1. MnCu7Bi4 [Amm2]: PBEsol net magnetization 0.28 μB/atom
2. BiFeTa2O8 [Cm], under uniaxial strain of +2% in the [010] direction: PBE+U net magnetization 0.42 μB/atom
3. MnFeCo3Pd3 [Pmmm], [100]–[001] shear strain: +4.5%: LDA net magnetization 1.27 μB/atom
4. ZrFeAl [Amm2]: PBE net magnetization 0.41 μB/atom
5. Cr20Mn3P6 [Fm-3m]: PBE net magnetization 0.05 μB/atom
6. Mn3P2O8 [P21/c]: PBE+U net magnetization 0.39 μB/atom
7. Mg2MnAlO5 [Ima2]: PBE+U net magnetization 0.44 μB/atom
8. TiReFeIr [P4mm]: PBE (remark: doubtful) net magnetization 0.41 μB/atom
9. MgMnO3 ilmenite: PBEsol+U net magnetization 0.00 μB/atom
10. VSSe, 2D sheet: PBEsol net magnetization 0.12 μB/atom
11. bcc Fe [Im-3m], (001) biaxial strain, ε = +1%: LDA net magnetization 1.97 μB/atom [experiment: unstrained Fe (bcc, Im-3m): saturation moment per atom 2.2 μB (0 K)]
12. Ba2GdSbO6 double perovskite: PBE+U net magnetization 0.70 μB/atom
13. VTaSe4 [P-6m2], AFM, alternating (10-10) planes: PBE net magnetization 0.00 μB/atom
14. PbFeO2 [P4/mmm]: PBE net magnetization 0.96 μB/atom
15. KLaCrO4 [Cmcm], Amm2 ordering, 78% unlike pairs: PBEsol net magnetization 0.28 μB/atom
16. MoPI [P-6m2]: r²SCAN+rVV10 net magnetization 0.38 μB/atom
17. NiAs-type CrSb [P63/mmc], under 7.5 GPa: LDA net magnetization 1.06 μB/atom
18. trirutile Fe2TeO6, AFM, alternating (100) planes: HSE06 net magnetization 0.00 μB/atom
19. K3NaCrCl6 [R-3m], at 8 GPa: r²SCAN net magnetization 0.36 μB/atom
20. LiErSe2 [R-3m]: PBE net magnetization 0.74 μB/atom
21. CoNi2Cu [R3m], +2.4% strain along [11-20], no Poisson relaxation: PBEsol net magnetization 0.70 μB/atom
22. CoAu2Cu [C2/m], under 6 GPa: PBEsol net magnetization 0.42 μB/atom
23. Mn5S8 [C2/m]: PBEsol net magnetization 0.14 μB/atom
24. LaNdH6 [R-3m], under uniaxial strain of -2% in the [11-20] direction: PBE net magnetization 0.39 μB/atom
25. NiCdO4 [Amm2], under 10 GPa: PBE+D3(BJ) net magnetization 0.04 μB/atom
26. PdMnSb [I-4m2]: WC (remark: not the ground state) net magnetization 0.00 μB/atom [experiment: PdMnSb (C1b, F-43m): saturation moment per atom 1.32 μB]
27. Mg2VFe3O8 [C2/m]: r²SCAN net magnetization 0.21 μB/atom
28. Tl2NiAsO4 [P21]: r²SCAN net magnetization 0.12 μB/atom
29. LuFeCrO4 [R3m]: PBE net magnetization 1.07 μB/atom
30. ScHfCo2 [P4/mmm], P4/mmm order with 33% unlike pairs: PBE (remark: doubtful) net magnetization 0.30 μB/atom
31. Fe3Pt2Co3 [P-4m2], (001) biaxial strain, ε = +1%: PBEsol net magnetization 1.75 μB/atom
32. FePtNi [P3m1], (0001) biaxial strain, ε = +3%: LDA net magnetization 1.25 μB/atom